{"compound": "amorphous InGaZnO4 (cooled at 270 K/ps)", "system": "Ga atom (neighbours O at 1.81, 1.83 and 1.84 Å; H at 1.62 Å; nearest metal Zn at 3.03 Å; 1.62 Å from the defect) at an O vacancy holding one H (charge +1; as H on metal; the missing O was bonded to 1 In, 1 Ga and 2 Zn; nearest metals Ga at 1.9 Å, Zn at 2.0 Å, In at 2.1 Å, Zn at 2.6 Å and Ga at 3.5 Å)", "method": "DFT-r2SCAN", "remark": "such values missed their lab check; a learned potential made the glass", "quadrupole coupling C_Q of ⁷¹Ga [MHz]": -7.4, "field-gradient asymmetry η": 0.77}